Relaxed structures from a DFT study of interstitial N at the (112)[1-10] symmetric tilt grain boundary in θ-CuAl2

They can include metastable forms and reference structures, such as a clean host or a free molecule. Learned potentials proposed many of the starting structures, and made any amorphous part.

A periodic cell (92 Al, 46 Cu and 1 N atoms), relaxed in r2SCAN with the first 26 atoms held:
139
Lattice="8.4873 4.8752 0 0 9.7504 0 0 0 24.1337" pbc="T T T"
Cu 2.206 10.492 0.028
Al 5.259 6.214 0.235
Cu 5.397 8.657 0.212
Al 5.373 11.349 0.301
Al 1.018 3.475 0.866
Al 1.043 8.431 1.056
Cu 7.33 7.245 1.544
Cu 3.241 7.186 1.645
Cu 7.439 12.091 1.563
Cu 3.236 2.311 1.651
Al 3.938 4.649 1.85
Al 6.684 4.675 1.794
Al 3.839 9.618 1.832
Al 6.823 9.653 1.849
Cu 1.075 7.252 22.241
Cu 5.279 7.357 22.188
Al 4.603 9.841 22.171
Cu 5.276 12.266 22.185
Cu 1.073 2.346 22.286
Al 7.438 8.477 22.813
Al 7.352 13.242 23.09
Al 3.236 3.047 23.456
Al 3.141 7.976 23.458
Al 8.261 5.855 23.911
Al 8.46 10.733 23.936
Cu 2.489 5.522 24.067
Al 1.088 1.109 2.406
Al 1.133 5.88 2.391
Al 5.322 7.302 3.085
Al 5.347 12.13 3.074
Cu 7.449 6.048 3.734
Al 2.42 3.541 3.826
Cu 3.231 6.014 3.808
Al 2.441 8.417 3.829
Al 8.253 8.429 3.786
Cu 3.223 10.901 3.833
Cu 7.497 10.932 3.791
Al 8.26 13.335 3.76
Al 5.346 4.744 4.452
Al 5.356 9.616 4.47
Al 1.093 1.237 5.214
Al 1.116 6.105 5.225
Cu 7.476 4.853 5.824
Al 6.711 12.164 5.849
Al 4 2.398 5.899
Cu 3.223 4.827 5.897
Al 3.998 7.27 5.888
Al 6.716 7.287 5.859
Cu 3.23 9.719 5.903
Cu 7.477 9.723 5.868
Al 1.105 3.565 6.53
Al 1.106 8.463 6.514
Al 5.354 4.916 7.268
Al 5.362 9.8 7.3
Al 8.238 6.117 7.946
Al 8.262 11.002 7.936
Cu 7.481 13.415 7.908
Cu 3.235 3.637 7.991
Al 2.442 6.092 7.968
Cu 3.217 8.53 7.968
Cu 7.484 8.511 7.963
Al 2.457 10.973 8.012
Al 5.349 7.274 8.536
Al 5.355 12.145 8.607
Al 1.121 3.782 9.296
Al 1.079 8.61 9.33
Al 6.598 4.937 9.859
Al 6.754 9.837 9.89
Al 3.986 9.739 10.045
Cu 3.251 2.447 10.142
Al 3.909 4.889 10.072
Cu 3.171 7.302 10.064
Cu 7.449 12.243 10.065
Cu 7.465 7.342 10.22
Al 1.129 1.235 10.694
Al 1.096 6.26 10.921
Al 5.254 6.983 11.237
Al 5.437 11.71 11.383
Al 0.308 3.917 11.817
Al 8.357 13.578 11.875
Al 2.888 8.443 12.189
Cu 6.37 9.004 12.154
Cu 3.138 10.906 12.294
Al 3.258 3.56 12.381
Cu 3.317 6.047 12.456
Al 7.559 6.548 12.735
N 7.213 4.766 13.01
Al 7.462 10.999 13.17
Al 5.356 4.901 13.41
Cu 1.102 7.371 13.582
Cu 1.204 2.533 13.65
Cu 5.241 7.378 13.675
Cu 5.182 12.172 13.731
Al 4.638 9.78 13.889
Al 1.719 5.005 13.974
Al 1.781 9.904 14.056
Al 7.395 8.586 14.542
Al 7.446 13.418 14.529
Al 3.159 7.301 15.09
Al 3.168 2.425 15.248
Cu 5.264 3.745 15.798
Al 0.203 1.314 15.927
Cu 1.032 3.681 15.893
Al 0.206 6.154 15.893
Al 5.991 6.173 15.874
Cu 1.01 8.528 15.868
Cu 5.242 8.547 15.914
Al 6.017 11.04 15.882
Al 3.144 5.008 16.555
Al 3.128 9.818 16.571
Al 7.367 8.511 17.316
Al 7.362 13.391 17.303
Al 4.507 12.238 17.944
Al 1.79 2.441 17.962
Cu 1.012 4.895 17.955
Cu 5.25 4.897 17.961
Al 1.782 7.326 17.953
Al 4.494 7.34 17.981
Cu 1.016 9.754 17.957
Cu 5.245 9.796 17.98
Al 7.377 6.154 18.596
Al 7.374 11.044 18.603
Al 3.14 4.848 19.374
Al 3.128 9.715 19.382
Cu 1.003 1.225 20.033
Al 0.201 3.597 20.003
Al 6.039 3.665 20.047
Cu 0.999 6.097 20.026
Al 0.216 8.481 20.015
Cu 5.265 6.131 20.055
Al 6.021 8.553 20.068
Cu 5.251 11.001 20.068
Al 3.128 2.493 20.693
Al 3.133 7.372 20.692
Al 7.378 5.937 21.384
Al 7.389 10.93 21.402
Al 1.717 4.743 21.92
Al 1.752 9.651 21.932
Al 4.546 4.923 22.078

A periodic cell (92 Al and 46 Cu atoms), relaxed in r2SCAN with the first 26 atoms held:
138
Lattice="8.4873 4.8752 0 0 9.7504 0 0 0 24.1337" pbc="T T T"
Cu 2.206 10.492 0.028
Al 5.259 6.214 0.235
Cu 5.397 8.657 0.212
Al 5.373 11.349 0.301
Al 1.018 3.475 0.866
Al 1.043 8.431 1.056
Cu 7.33 7.245 1.544
Cu 3.241 7.186 1.645
Cu 7.439 12.091 1.563
Cu 3.236 2.311 1.651
Al 3.938 4.649 1.85
Al 6.684 4.675 1.794
Al 3.839 9.618 1.832
Al 6.823 9.653 1.849
Cu 1.075 7.252 22.241
Cu 5.279 7.357 22.188
Al 4.603 9.841 22.171
Cu 5.276 12.266 22.185
Cu 1.073 2.346 22.286
Al 7.438 8.477 22.813
Al 7.352 13.242 23.09
Al 3.236 3.047 23.456
Al 3.141 7.976 23.458
Al 8.261 5.855 23.911
Al 8.46 10.733 23.936
Cu 2.489 5.522 24.067
Al 1.087 1.109 2.408
Al 1.133 5.883 2.392
Al 5.322 7.303 3.086
Al 5.346 12.133 3.075
Cu 7.449 6.047 3.74
Al 2.422 3.543 3.825
Cu 3.231 6.015 3.81
Al 2.438 8.417 3.832
Al 8.253 8.433 3.782
Cu 3.221 10.902 3.834
Cu 7.493 10.936 3.791
Al 8.257 13.337 3.767
Al 5.346 4.742 4.46
Al 5.352 9.619 4.467
Al 1.092 1.238 5.219
Al 1.116 6.117 5.223
Cu 7.473 4.859 5.838
Al 3.996 2.397 5.9
Cu 3.22 4.831 5.899
Al 3.99 7.272 5.901
Al 6.71 7.292 5.858
Cu 3.228 9.716 5.909
Cu 7.477 9.729 5.86
Al 6.705 12.174 5.856
Al 1.1 3.574 6.538
Al 1.107 8.47 6.537
Al 5.352 4.925 7.285
Al 5.359 9.801 7.296
Cu 7.484 8.527 7.943
Al 8.278 11.021 7.914
Cu 7.481 13.432 7.93
Cu 3.216 3.639 7.985
Al 2.456 6.098 7.986
Al 8.227 6.119 7.963
Cu 3.224 8.535 8
Al 2.44 10.976 8.002
Al 5.35 7.268 8.572
Al 5.358 12.161 8.588
Al 1.096 3.761 9.349
Al 1.102 8.681 9.355
Al 6.757 9.88 9.849
Al 3.939 4.88 10.03
Al 6.671 4.911 9.97
Al 4.006 9.765 10.049
Cu 3.228 2.436 10.119
Cu 3.187 7.302 10.101
Cu 7.435 7.344 10.134
Cu 7.485 12.254 10.075
Al 1.075 1.288 10.883
Al 1.066 6.183 10.881
Al 5.329 6.837 11.3
Al 5.423 11.867 11.328
Al 8.458 8.758 11.851
Al 8.398 13.608 11.871
Cu 5.958 9.233 12.038
Al 3.126 3.567 12.302
Al 3.147 8.446 12.265
Cu 3.212 10.922 12.312
Cu 3.183 6.046 12.366
Al 7.444 6.18 13.002
Al 7.412 11.075 13.119
Cu 1.09 2.527 13.575
Cu 1.096 7.401 13.555
Cu 5.244 7.42 13.664
Cu 5.217 12.266 13.695
Al 4.868 4.976 13.779
Al 1.556 5.003 13.857
Al 1.603 9.876 13.86
Al 4.539 9.874 14.066
Al 7.354 8.636 14.487
Al 7.374 13.543 14.495
Al 3.145 7.302 15.092
Al 3.132 2.433 15.15
Cu 1.024 3.686 15.839
Cu 1.014 8.55 15.83
Al 0.224 1.301 15.86
Cu 5.235 3.714 15.871
Al 0.226 6.179 15.868
Al 6.051 6.185 15.908
Cu 5.26 8.543 15.926
Al 6.059 11.072 15.917
Al 3.139 5.01 16.513
Al 3.123 9.853 16.546
Al 7.385 8.514 17.304
Al 7.374 13.389 17.295
Al 1.778 2.452 17.937
Cu 1.02 4.895 17.926
Al 1.776 7.331 17.933
Cu 1.013 9.765 17.925
Cu 5.253 4.908 17.97
Al 4.481 7.348 17.987
Cu 5.252 9.799 17.985
Al 4.484 12.232 17.973
Al 7.384 6.169 18.598
Al 7.382 11.043 18.6
Al 3.137 4.844 19.365
Al 3.131 9.714 19.368
Cu 1.008 1.223 20.019
Al 0.209 3.601 19.993
Cu 1.003 6.099 20.013
Al 0.223 8.485 20.004
Al 6.042 3.668 20.051
Cu 5.265 6.135 20.056
Al 6.029 8.554 20.068
Cu 5.258 11.001 20.074
Al 3.128 2.493 20.693
Al 3.132 7.375 20.687
Al 7.384 5.939 21.381
Al 7.396 10.928 21.401
Al 1.726 4.744 21.912
Al 1.754 9.652 21.927
Al 4.546 4.924 22.079

A slab (92 Al, 46 Cu and 1 N atoms), relaxed in r2SCAN with the first 26 atoms held:
139
Lattice="8.4873 4.8752 0 0 9.7504 0 0 0 36.73" pbc="T T F"
Al 4.653 9.861 16.33
Cu 5.326 12.283 16.344
Cu 1.134 2.365 16.442
Cu 1.128 7.278 16.404
Cu 5.34 7.372 16.353
Al 7.498 8.501 16.944
Al 7.402 13.268 17.236
Al 3.289 3.054 17.622
Al 3.202 7.982 17.62
Al 0.022 5.878 18.091
Al 8.321 5.877 18.073
Cu 2.542 5.522 18.235
Cu 2.274 10.495 18.33
Al 5.314 6.227 18.544
Cu 5.461 8.673 18.502
Al 5.428 11.358 18.605
Al 1.071 3.484 19.176
Al 1.094 8.432 19.334
Cu 7.394 7.242 19.864
Cu 7.496 12.094 19.878
Cu 3.29 2.313 19.969
Cu 3.291 7.186 19.957
Al 6.75 4.679 20.083
Al 3.899 9.619 20.14
Al 6.899 9.654 20.135
Al 3.986 4.658 20.159
Al 3.206 8.313 6.543
Al 3.2 3.479 6.976
Cu 3.199 6.041 7.178
Al 7.555 6.229 7.544
Al 7.323 11.101 7.537
Al 1.128 4.961 7.658
Al 5.258 4.967 7.693
Cu 1.133 7.434 7.792
Cu 5.27 7.441 7.806
Cu 1.137 2.537 7.92
Cu 5.264 12.293 7.932
Al 1.752 9.944 7.956
Al 4.643 9.947 7.976
Al 7.39 8.647 8.604
Al 7.491 13.517 8.595
Al 3.204 7.392 9.35
Al 3.204 2.399 9.47
Cu 1.094 3.789 10.004
Cu 5.313 3.794 10.026
Al 0.334 6.22 10.022
Al 6.064 6.237 10.046
Cu 1.068 8.614 10.01
Cu 5.325 8.625 10.041
Al 0.315 1.347 10.063
Al 6.085 11.107 10.081
Al 3.201 5.056 10.682
Al 3.195 9.831 10.71
Al 7.441 8.578 11.435
Al 7.439 13.452 11.436
Al 1.838 2.513 12.096
Cu 1.075 4.946 12.103
Cu 5.318 4.961 12.131
Al 1.842 7.389 12.089
Al 4.542 7.403 12.114
Cu 1.066 9.821 12.105
Cu 5.322 9.84 12.147
Al 4.559 12.284 12.121
Al 7.441 6.227 12.747
Al 7.44 11.099 12.754
Al 3.196 4.884 13.523
Al 3.191 9.727 13.519
Cu 1.067 1.269 14.182
Al 0.256 3.645 14.15
Al 6.098 3.705 14.212
Cu 1.058 6.145 14.175
Cu 5.325 6.172 14.214
Al 0.272 8.527 14.163
Al 6.086 8.587 14.227
Cu 5.315 11.037 14.23
Al 3.189 2.528 14.851
Al 3.192 7.406 14.862
Al 7.443 5.952 15.542
Al 7.451 10.95 15.561
Al 1.78 4.775 16.07
Al 1.816 9.68 16.085
Al 4.597 4.947 16.241
Al 1.145 1.099 20.707
Al 1.189 5.898 20.695
Al 5.378 7.281 21.386
Al 5.399 12.128 21.387
Cu 7.514 6.036 22.045
Al 2.472 3.543 22.137
Cu 3.284 6.014 22.137
Al 2.489 8.41 22.141
Al 8.306 8.424 22.081
Cu 7.546 10.933 22.089
Al 8.315 13.322 22.069
Cu 3.267 10.897 22.163
Al 5.391 9.601 22.709
Al 5.397 4.739 22.757
Al 1.138 1.22 23.54
Al 1.163 6.11 23.543
Cu 7.519 4.809 24.13
Al 6.723 7.264 24.13
Cu 7.535 9.717 24.135
Al 3.995 2.388 24.248
Cu 3.257 4.821 24.221
Cu 3.228 9.677 24.239
Al 6.735 12.145 24.172
Al 3.999 7.271 24.268
Al 1.163 3.574 24.889
Al 1.156 8.427 24.917
Al 5.354 9.791 25.412
Al 5.388 4.9 25.53
Al 8.333 6.126 26.128
Cu 7.511 8.478 26.179
Cu 3.253 3.634 26.342
Al 8.332 10.949 26.278
Cu 7.539 13.347 26.264
Al 2.566 6.088 26.38
Cu 3.233 8.538 26.447
Al 2.526 10.951 26.371
Al 5.327 7.252 26.939
Al 5.335 12.204 26.971
Al 1.065 3.846 27.727
Al 1.08 8.394 27.777
Al 6.305 9.825 27.78
Al 6.631 5.072 27.927
Cu 3.247 2.377 28.505
Al 3.704 4.794 28.549
Cu 7.303 7.521 28.503
Cu 7.374 12.02 28.467
Cu 3.375 7.218 28.584
Al 0.892 1.457 28.699
Al 3.096 9.657 29.046
Al 1.166 6.083 29.101
N 1.186 9.536 29.403
Cu 5.674 3.807 29.742
Cu 5.273 8.661 29.654
Al 5.213 11.165 29.835
Al 5.455 6.287 29.955
Al 7.571 9.621 30.08
Al 8.12 13.668 30.109

A slab (92 Al, 46 Cu and 1 N atoms), relaxed in r2SCAN with the first 26 atoms held:
139
Lattice="8.4873 4.8752 0 0 9.7504 0 0 0 36.73" pbc="T T F"
Al 4.653 9.861 16.33
Cu 5.326 12.283 16.344
Cu 1.134 2.365 16.442
Cu 1.128 7.278 16.404
Cu 5.34 7.372 16.353
Al 7.498 8.501 16.944
Al 7.402 13.268 17.236
Al 3.289 3.054 17.622
Al 3.202 7.982 17.62
Al 0.022 5.878 18.091
Al 8.321 5.877 18.073
Cu 2.542 5.522 18.235
Cu 2.274 10.495 18.33
Al 5.314 6.227 18.544
Cu 5.461 8.673 18.502
Al 5.428 11.358 18.605
Al 1.071 3.484 19.176
Al 1.094 8.432 19.334
Cu 7.394 7.242 19.864
Cu 7.496 12.094 19.878
Cu 3.29 2.313 19.969
Cu 3.291 7.186 19.957
Al 6.75 4.679 20.083
Al 3.899 9.619 20.14
Al 6.899 9.654 20.135
Al 3.986 4.658 20.159
Al 3.197 3.606 6.677
Al 3.199 8.482 6.672
Cu 3.194 6.126 7.06
Cu 3.194 11 7.053
Al 7.43 6.245 7.543
Al 7.43 11.118 7.539
Cu 1.142 2.523 7.82
Al 1.236 4.961 7.754
Al 5.123 4.968 7.816
Cu 1.141 7.4 7.818
Cu 5.251 7.408 7.837
Al 1.239 9.836 7.757
Al 5.122 9.843 7.816
Cu 5.25 12.282 7.836
Al 7.436 8.633 8.602
Al 7.436 13.505 8.6
Al 3.205 2.435 9.399
Al 3.202 7.315 9.4
Cu 1.096 3.755 9.995
Cu 5.309 3.756 10.027
Al 0.326 6.22 10.05
Cu 1.089 8.628 9.993
Cu 5.307 8.634 10.034
Al 0.326 1.347 10.051
Al 6.076 6.235 10.081
Al 6.077 11.108 10.083
Al 3.202 4.986 10.706
Al 3.198 9.86 10.71
Al 7.443 8.571 11.423
Al 7.441 13.441 11.428
Al 1.843 2.503 12.088
Cu 1.07 4.936 12.104
Cu 5.325 4.949 12.138
Al 1.835 7.385 12.088
Al 4.546 7.397 12.118
Cu 1.064 9.811 12.1
Cu 5.325 9.83 12.149
Al 4.549 12.272 12.118
Al 7.442 6.222 12.743
Al 7.442 11.091 12.75
Al 3.196 4.864 13.524
Al 3.19 9.734 13.513
Cu 1.065 1.264 14.177
Al 0.258 3.638 14.152
Al 6.101 3.701 14.216
Cu 1.062 6.141 14.174
Cu 5.323 6.168 14.215
Al 0.274 8.524 14.166
Al 6.088 8.583 14.229
Cu 5.318 11.034 14.231
Al 3.186 2.521 14.857
Al 3.192 7.406 14.855
Al 7.445 5.957 15.539
Al 7.452 10.954 15.559
Al 1.781 4.773 16.07
Al 1.821 9.682 16.082
Al 4.604 4.947 16.248
Al 1.139 1.097 20.702
Al 1.188 5.893 20.688
Al 5.378 7.294 21.385
Al 5.403 12.134 21.384
Al 2.466 3.543 22.136
Cu 3.283 6.019 22.123
Cu 7.507 6.044 22.052
Al 2.481 8.418 22.12
Al 8.301 8.435 22.09
Cu 3.272 10.906 22.15
Cu 7.554 10.936 22.091
Al 8.306 13.338 22.076
Al 5.399 9.613 22.744
Al 5.402 4.745 22.764
Al 1.142 1.238 23.525
Al 1.171 6.108 23.538
Cu 7.527 4.844 24.149
Al 6.734 7.287 24.15
Cu 7.526 9.733 24.146
Al 4.04 2.391 24.238
Cu 3.278 4.809 24.191
Al 4.022 7.257 24.218
Cu 3.255 9.69 24.196
Al 6.754 12.161 24.165
Al 1.179 3.612 24.886
Al 1.146 8.452 24.886
Al 5.386 9.781 25.54
Al 5.399 4.914 25.579
Al 8.293 6.168 26.161
Cu 7.527 8.531 26.199
Al 8.328 11.018 26.214
Cu 3.309 3.658 26.339
Al 2.535 6.055 26.285
Cu 3.266 8.494 26.294
Al 2.498 10.951 26.27
Cu 7.489 13.416 26.257
Al 5.373 7.282 26.865
Al 5.351 12.113 26.923
Al 1.123 3.735 27.731
Al 1.117 8.477 27.733
Al 6.72 9.883 28.056
Al 6.879 5.025 28.225
Cu 3.157 2.354 28.397
Cu 3.225 7.168 28.416
Cu 7.406 7.468 28.416
Cu 7.446 12.226 28.379
Al 3.547 9.594 28.521
Al 0.986 1.208 28.692
Al 3.813 4.722 28.664
Al 1.078 6.056 28.953
N 5.5 4.955 29.588
Al 5.315 6.804 29.667
Al 4.988 11.34 29.718
Cu 5.712 9.065 30.022
Al 6.449 13.314 30.4
Al 7.444 10.817 30.665

A slab (92 Al and 46 Cu atoms), relaxed in r2SCAN with the first 26 atoms held:
138
Lattice="8.4873 4.8752 0 0 9.7504 0 0 0 36.73" pbc="T T F"
Al 4.653 9.861 16.33
Cu 5.326 12.283 16.344
Cu 1.134 2.365 16.442
Cu 1.128 7.278 16.404
Cu 5.34 7.372 16.353
Al 7.498 8.501 16.944
Al 7.402 13.268 17.236
Al 3.289 3.054 17.622
Al 3.202 7.982 17.62
Al 0.022 5.878 18.091
Al 8.321 5.877 18.073
Cu 2.542 5.522 18.235
Cu 2.274 10.495 18.33
Al 5.314 6.227 18.544
Cu 5.461 8.673 18.502
Al 5.428 11.358 18.605
Al 1.071 3.484 19.176
Al 1.094 8.432 19.334
Cu 7.394 7.242 19.864
Cu 7.496 12.094 19.878
Cu 3.29 2.313 19.969
Cu 3.291 7.186 19.957
Al 6.75 4.679 20.083
Al 3.899 9.619 20.14
Al 6.899 9.654 20.135
Al 3.986 4.658 20.159
Al 3.198 3.608 6.676
Al 3.199 8.484 6.671
Cu 3.195 6.128 7.056
Cu 3.195 11.002 7.052
Al 7.433 6.246 7.54
Al 7.432 11.12 7.538
Cu 1.143 2.526 7.82
Al 1.239 4.963 7.756
Al 5.126 4.971 7.811
Cu 1.143 7.402 7.819
Cu 5.253 7.41 7.837
Al 1.241 9.838 7.757
Al 5.124 9.845 7.813
Cu 5.252 12.284 7.833
Al 7.438 8.634 8.601
Al 7.437 13.507 8.598
Al 3.205 2.438 9.397
Al 3.202 7.317 9.398
Cu 1.096 3.756 9.995
Cu 5.309 3.759 10.024
Al 0.327 6.222 10.05
Cu 1.09 8.632 9.993
Cu 5.307 8.636 10.032
Al 0.327 1.348 10.052
Al 6.077 6.237 10.079
Al 6.077 11.111 10.081
Al 3.202 4.988 10.704
Al 3.198 9.864 10.709
Al 7.443 8.573 11.423
Al 7.44 13.444 11.428
Al 1.844 2.505 12.089
Cu 1.071 4.938 12.103
Cu 5.324 4.951 12.136
Al 1.835 7.386 12.087
Al 4.547 7.398 12.116
Cu 1.063 9.812 12.101
Cu 5.325 9.831 12.147
Al 4.55 12.273 12.116
Al 7.441 6.223 12.743
Al 7.442 11.092 12.75
Al 3.196 4.862 13.523
Al 3.19 9.737 13.513
Al 0.259 3.64 14.15
Cu 1.062 1.264 14.178
Al 6.099 3.7 14.212
Cu 1.063 6.142 14.174
Cu 5.322 6.169 14.214
Al 0.271 8.523 14.166
Al 6.09 8.583 14.228
Cu 5.319 11.033 14.23
Al 3.187 2.519 14.856
Al 3.193 7.408 14.855
Al 7.441 5.947 15.542
Al 7.454 10.954 15.559
Al 1.778 4.773 16.072
Al 1.821 9.681 16.081
Al 4.603 4.945 16.243
Al 1.139 1.106 20.708
Al 1.178 5.89 20.694
Al 5.378 7.306 21.395
Al 5.401 12.12 21.381
Cu 7.504 6.045 22.047
Al 2.457 3.54 22.123
Cu 3.274 6.024 22.126
Al 2.489 8.422 22.131
Al 8.294 8.433 22.109
Cu 3.268 10.901 22.141
Cu 7.548 10.926 22.112
Al 8.311 13.33 22.072
Al 5.395 4.736 22.726
Al 5.408 9.614 22.783
Al 1.146 1.23 23.535
Al 1.149 6.11 23.556
Cu 7.526 4.846 24.127
Al 4.026 2.391 24.209
Cu 3.244 4.819 24.184
Al 4.045 7.273 24.22
Al 6.772 7.271 24.21
Cu 3.284 9.693 24.203
Cu 7.532 9.692 24.2
Al 6.738 12.137 24.163
Al 1.129 3.561 24.9
Al 1.171 8.478 24.88
Al 5.367 4.883 25.48
Al 5.409 9.78 25.602
Al 2.474 6.126 26.243
Cu 7.532 13.346 26.18
Cu 3.247 3.623 26.28
Al 8.341 6.102 26.254
Cu 3.292 8.524 26.334
Al 2.548 10.96 26.288
Al 8.237 10.972 26.285
Cu 7.49 8.511 26.359
Al 5.369 7.227 26.912
Al 5.387 12.143 26.909
Al 1.175 3.604 27.74
Al 1.052 8.614 27.72
Al 6.495 4.891 27.881
Al 3.647 4.853 28.388
Cu 3.349 2.407 28.509
Cu 7.414 7.155 28.522
Cu 3.341 7.261 28.503
Al 3.358 9.687 28.601
Al 7.436 9.692 28.613
Cu 7.421 12.311 28.567
Al 1.179 6.151 28.751
Al 1.155 1.286 28.981
Cu 5.396 8.581 29.254
Al 5.396 11.012 29.513
Al 5.376 6.3 29.878
Al 5.374 3.685 30.077
Al 7.814 4.8 30.191

A slab (92 Al and 46 Cu atoms), relaxed in r2SCAN with the first 26 atoms held:
138
Lattice="8.4873 4.8752 0 0 9.7504 0 0 0 36.73" pbc="T T F"
Al 4.653 9.861 16.33
Cu 5.326 12.283 16.344
Cu 1.134 2.365 16.442
Cu 1.128 7.278 16.404
Cu 5.34 7.372 16.353
Al 7.498 8.501 16.944
Al 7.402 13.268 17.236
Al 3.289 3.054 17.622
Al 3.202 7.982 17.62
Al 0.022 5.878 18.091
Al 8.321 5.877 18.073
Cu 2.542 5.522 18.235
Cu 2.274 10.495 18.33
Al 5.314 6.227 18.544
Cu 5.461 8.673 18.502
Al 5.428 11.358 18.605
Al 1.071 3.484 19.176
Al 1.094 8.432 19.334
Cu 7.394 7.242 19.864
Cu 7.496 12.094 19.878
Cu 3.29 2.313 19.969
Cu 3.291 7.186 19.957
Al 6.75 4.679 20.083
Al 3.899 9.619 20.14
Al 6.899 9.654 20.135
Al 3.986 4.658 20.159
Al 3.199 3.609 6.675
Al 3.199 8.484 6.666
Cu 3.195 11.003 7.047
Cu 3.195 6.129 7.058
Al 7.434 6.247 7.541
Al 7.431 11.119 7.54
Cu 1.143 2.526 7.821
Al 1.24 4.964 7.759
Al 5.127 4.971 7.81
Cu 1.142 7.403 7.819
Cu 5.252 7.41 7.837
Al 1.245 9.839 7.763
Al 5.121 9.845 7.814
Cu 5.251 12.284 7.835
Al 7.437 8.634 8.601
Al 7.438 13.507 8.598
Al 3.204 2.436 9.396
Al 3.202 7.319 9.397
Cu 1.095 3.757 9.997
Cu 5.308 3.759 10.025
Cu 1.089 8.631 9.995
Cu 5.306 8.637 10.033
Al 0.326 1.349 10.053
Al 0.325 6.222 10.052
Al 6.076 6.238 10.08
Al 6.076 11.111 10.082
Al 3.201 4.989 10.705
Al 3.197 9.863 10.71
Al 7.441 8.572 11.423
Al 7.44 13.446 11.427
Al 1.843 2.505 12.089
Cu 1.069 4.938 12.105
Cu 5.323 4.952 12.136
Al 1.835 7.387 12.089
Al 4.547 7.398 12.117
Cu 1.064 9.813 12.102
Cu 5.324 9.831 12.148
Al 4.55 12.274 12.117
Al 7.44 6.224 12.742
Al 7.441 11.094 12.75
Al 3.195 4.865 13.524
Al 3.19 9.736 13.514
Cu 1.063 1.265 14.179
Al 0.257 3.639 14.152
Al 6.1 3.7 14.214
Cu 1.06 6.143 14.175
Cu 5.322 6.169 14.215
Al 0.271 8.525 14.167
Al 6.087 8.584 14.229
Cu 5.318 11.034 14.23
Al 3.187 2.521 14.857
Al 3.193 7.407 14.855
Al 7.443 5.952 15.541
Al 7.451 10.954 15.56
Al 1.78 4.773 16.071
Al 1.817 9.682 16.084
Al 4.602 4.947 16.246
Al 1.14 1.103 20.706
Al 1.182 5.895 20.692
Al 5.379 7.288 21.392
Al 5.401 12.138 21.389
Al 2.464 3.543 22.129
Cu 3.275 6.019 22.118
Cu 7.509 6.037 22.054
Al 2.488 8.415 22.136
Al 8.298 8.426 22.088
Cu 7.548 10.936 22.093
Al 8.312 13.332 22.078
Cu 3.271 10.903 22.156
Al 5.398 9.61 22.731
Al 5.402 4.745 22.781
Al 1.137 1.227 23.538
Al 1.163 6.114 23.545
Cu 7.527 9.714 24.146
Al 4.034 2.396 24.228
Cu 3.275 4.821 24.188
Cu 7.529 4.828 24.157
Al 4.019 7.264 24.238
Al 6.728 7.261 24.152
Cu 3.241 9.686 24.22
Al 6.767 12.148 24.186
Al 1.159 3.591 24.878
Al 1.142 8.441 24.921
Al 5.361 9.775 25.477
Al 5.405 4.915 25.608
Al 8.292 6.118 26.213
Cu 7.504 8.467 26.205
Cu 3.266 3.64 26.302
Al 2.533 6.1 26.284
Al 2.522 10.983 26.304
Al 8.337 10.978 26.254
Cu 7.501 13.371 26.281
Cu 3.255 8.508 26.358
Al 5.343 12.177 26.949
Al 5.365 7.214 27.02
Al 1.066 3.7 27.714
Al 1.096 8.461 27.8
Al 6.434 9.852 27.847
Al 7.146 4.888 28.363
Cu 3.327 2.411 28.538
Al 3.437 4.839 28.493
Cu 7.337 12.112 28.521
Cu 3.299 7.255 28.568
Cu 7.417 7.392 28.55
Al 3.493 9.714 28.587
Al 1.089 1.242 28.748
Al 1.056 6.085 28.981
Cu 5.39 8.561 29.626
Al 5.329 6.228 29.838
Al 5.34 3.636 29.866
Al 5.409 10.924 30.104
Al 7.718 9.419 30.151
